Calculated properties

rhombohedral Cr₃Tc₂C₄(011̄5) surface (#160), spin-restricted / DFT (r2SCAN) / surface energy σ: 3.30 J m⁻²
ZnSe / DFT (r2SCAN) / net spin moment: 0.00 μB per atom